DFT results

compound	symmetry	method	result
SrAu₂Si	Cmcm, orthorhombic	r2SCAN	colour CIELAB (L*) 71; colour CIELAB (a*) 5; colour CIELAB (b*) -1; colour CIELAB (C*) 5
C₁₁H₁₄AuCl₄NOS	P-1, triclinic	HSE06	theoretical least direct gap 2.86 eV; theoretical band gap with spin-orbit coupling 2.90 eV; theoretical least direct gap with spin-orbit coupling 2.92 eV